MS-PBEl run on tetragonal Cu5Ag4 (No. 87) finished: density of states within about 0.2 eV of the Fermi level = 0.317 states/eV per atom
PET-MAD-S 1.6 (machine-learned potential) run on monoclinic CrV3P4 (No. 6), +2% biaxial strain in the (001) plane, other dimensions held finished: energy relative to the unstrained cell = 10.37 meV/atom, mean in-plane stress, positive in tension = 6.132 GPa
PBEsol run on monoclinic BiAs3Se6 (No. 11), +1.5% biaxial strain in the (001) plane, other dimensions held finished: mean electron effective mass = 0.15 electron masses
HSE06 run on orthorhombic NbNiSi3 (No. 65), -0.8% uniaxial strain along [001] finished: calculated band gap = 0.00 eV
SOGGA run on rhombohedral SrGeH6 (No. 166) finished: elastic constant C33 = 157.2 GPa, elastic constant C44 = 8.55 GPa, Poisson's ratio (Hill average) = 0.284, longitudinal speed of sound in a polycrystal = 4.605 km/s, transverse speed of sound in a polycrystal = 2.530 km/s, elastic Debye temperature = 391.8 K
MACE-MPA-0 (machine-learned potential) run on monoclinic YLuSi2O7 (No. 5) (remark: without LO-TO splitting) finished: highest zone-center phonon frequency = 1039 cm⁻¹
r²SCAN run on tetragonal K3NiO2 (No. 136) finished: net magnetic moment = 0.17 μB per atom
PET-MAD-S 1.6 (machine-learned potential) run on CuTaF6 (P42/mcm) finished: volume = 12.6 Å³ per atom
r²SCAN run on orthorhombic Cs2Rh2NiS4 (No. 63) finished: volume = 25.6 Å³ per atom
OFR2 run on Ti3Fe2Pt (P4/mmm) finished: volume = 13.4 Å³ per atom
PBEsol+DMFT run on NaCa2Fe2N3 (Cc) finished: largest lasting moment of a d shell in the paramagnet = 2.336 μB, largest instantaneous moment of a d shell = 2.660 μB
r²SCAN run on Mg2Sc2Pd3Pt9 (Fmm2) finished: density of states within about 0.4 eV of the Fermi level = 0.745 states/eV per atom, energy relative to the I4/mmm order = -0.220 meV/atom
SevenNet-l3i5 (machine-learned potential) run on cubic Cu3SbS4 (No. 215), -1% biaxial strain in the (110) plane finished: energy relative to the unstrained cell = 0.647 meV/atom, mean in-plane stress, positive in tension = -0.508 GPa
r²SCAN run on hexagonal Nb4GaC3 (No. 194), +1.6% biaxial strain in the (0001) plane, other dimensions held finished: mean distance to the nearest neighbour = 2.299 Å, shortest distance from Nb to its first shell of neighbours = 2.185 Å, longest distance from Nb to its first shell of neighbours = 2.282 Å
PET-MAD-S 1.6 (machine-learned potential) run on Ga7AlP2Sb6 (R3m) finished: lowest optical phonon at the zone centre (negative if imaginary) = 26.61 cm⁻¹
SCAN+rVV10 run on hexagonal Hg2WMoN4 (No. 187) finished: density of states within about 0.2 eV of the Fermi level = 0.388 states/eV per atom
LDA run on rhombohedral CoPtGeSi3 (No. 160) (remark: doubtful: it includes the strain energy of another functional's geometry) finished: formation energy = -0.45 eV per atom
PET-MAD-S 1.6 (machine-learned potential) run on tetragonal Nb3ZnIn2 (No. 123) finished: elastic constant C11 = 235.6 GPa, elastic constant C12 = 47.58 GPa, elastic constant C13 = 90.78 GPa, elastic constant C33 = 192.0 GPa, elastic constant C44 = 69.53 GPa
r²SCAN run on Ir8FeCo (Cmmm) finished: volume = 13.8 Å³ per atom
HSE06 run on tetragonal MgCo4In3 (No. 123) finished: elastic constant C33 = 239.5 GPa, elastic constant C44 = 102.3 GPa, Poisson's ratio (Hill average) = 0.244, longitudinal speed of sound in a polycrystal = 5.447 km/s, transverse speed of sound in a polycrystal = 3.169 km/s, elastic Debye temperature = 432.3 K
r²SCAN+rVV10 run on orthorhombic carbon monoxide (CO) (No. 62) finished: calculated smallest direct gap = 5.973 eV
PBEsol run on tetragonal PtPd2Al (No. 123), on the lattice of PtPd2In finished: elastic constant C13 = 109.9 GPa, elastic constant C33 = 176.2 GPa, elastic constant C44 = 73.68 GPa, Poisson's ratio (Hill average) = 0.325, longitudinal speed of sound in a polycrystal = 4.113 km/s, transverse speed of sound in a polycrystal = 2.095 km/s
PBEsol+DMFT run on tetragonal iron antimonate (FeSbO4) (No. 109), -1.2% biaxial strain in the (001) plane finished: largest lasting moment of a d shell in the paramagnet = 4.703 μB, largest instantaneous moment of a d shell = 4.731 μB
PBEsol+DMFT run on tetragonal YMn2Co2 (No. 139), -0.5% biaxial strain in the (110) plane finished: calculated band gap = 0.00 eV